Computed values

An O atom (bonded to 1 Ga and 2 Zn; 2.51 Å from the defect) at an O vacancy (charge +2; the missing O was bonded to 1 In, 1 Ga and 1 Zn; nearest metals Ga at 1.8 Å, Zn at 1.8 Å, In at 2.2 Å, Zn at 2.8 Å and Zn at 3.3 Å) in a-InGaZnO4 at a low density of 5.53 g/cm³ was studied in LAK on r2SCAN geometries (remark: such values missed their lab check; a learned potential made the glass), where its quadrupole coupling C_Q of ¹⁷O equals 5.13 MHz.